First-principles data

According to ωB97M-V//ωB97X-D3(BJ), gaseous ZrF4(PMe3) (name: tetrafluoro(trimethylphosphine)zirconium) has a root-mean-square radius of the orbital emptied on vertical ionisation of 1.9 Å.
At the ωB97M-V//ωB97X-D3(BJ) level, gaseous AlMe(nBu) (name: butyl(methyl)aluminium) shows a root-mean-square radius of the orbital emptied on vertical ionisation of 1.9 Å.
At the ωB97M-V//ωB97X-D3(BJ) level, gaseous Ga(CF3) (name: (trifluoromethyl)gallium) shows a root-mean-square radius of the orbital emptied on vertical ionisation of 1.9 Å.
At the ωB97M-V//ωB97X-D3(BJ) level, gaseous SiMe2(NHtBu) (name: (tert-butylamido)dimethylsilicon) shows a root-mean-square radius of the orbital emptied on vertical ionisation of 1.9 Å.
At the ωB97M-V//ωB97X-D3(BJ) level, gaseous In(SiH3) (name: (silyl)indium) shows a root-mean-square radius of the orbital emptied on vertical ionisation of 2.2 Å.
At the ωB97M-V//ωB97X-D3(BJ) level, gaseous Al(NCO)2 (name: bis(isocyanato)aluminium) shows a root-mean-square radius of the orbital emptied on vertical ionisation of 1.8 Å.
At the ωB97M-V//ωB97X-D3(BJ) level, gaseous WF6(PMe3) (name: hexafluoro(trimethylphosphine)tungsten) shows a root-mean-square radius of the orbital emptied on vertical ionisation of 2.0 Å.
According to ωB97M-V//ωB97X-D3(BJ), gaseous Sc(vinyl)Cl2 (name: dichloro(vinyl)scandium) has a root-mean-square radius of the orbital emptied on vertical ionisation of 1.5 Å.
According to ωB97M-V//ωB97X-D3(BJ), gaseous Si(iPr)F2 (name: difluoro(isopropyl)silicon) has a root-mean-square radius of the orbital emptied on vertical ionisation of 1.7 Å.
According to ωB97M-V//ωB97X-D3(BJ), gaseous SiFBrI (name: bromofluoroiodosilyl radical) has a root-mean-square radius of the orbital emptied on vertical ionisation of 2.0 Å.
At the ωB97M-V//ωB97X-D3(BJ) level, gaseous SiMe2(NEt2) (name: (diethylamido)dimethylsilicon) shows a root-mean-square radius of the orbital emptied on vertical ionisation of 1.9 Å.